At the DFT-LDA level, Mo on the Hf site (site 1 of 3) in monoclinic Hf₅C₄N in C2/m, No. 12 (1-in-15 replacement) (remark: doubtful: it includes the strain energy of another functional's geometry) shows a substitution energy E_sub of 2.78 eV.

At the DFT (PBEsol) level, the (101̄1) surface plane of trigonal lithium hexafluorozirconate (Li₂ZrF₆) in P3̄1m, No. 162 (6.3-Å-thick slab) shows an electron affinity χ of 3.05 eV.